DFT results

[r2SCAN+rVV10] melt-quenched amorphous Hf0.8Lu0.12Ti0.08O1.94 (remark: a learned potential made the glass; this method failed its lab check; its conductivities tend to be low): Allen-Feldman thermal conductivity at 600 K = 0.983 W/mK